Computed values

compound; system; functional; result
gaseous OsMe3⁻; singlet, anion of: trimethylosmium; ωB97X-D3(BJ); "Os-C distance (center to ligand) 2.026 Å; C-Os-C angle 111 degrees"
gaseous OsMe⁺; quintet, cation of: methylosmium; ωB97X-D3(BJ); Os-C distance 2.002 Å